We ran r2SCAN+rVV10 on a Cl atom (in Cl2P; bonded to P) of reacted PCl3 (split into Cl2P (on Ni and Si) and Cl (on Si)) on clean NiSi(010) (Pnma setting, b the shortest axis) (coverage 0.89 × 10¹⁴ cm⁻²) (remark: the thin slab distorts; the surface is metastable, as it has a lower form; other products may be lower) and found that its r(Cl-P) is 2.06 Å and its vertical position with respect to the top non-H surface atom prior to adsorption is 3.3 Å.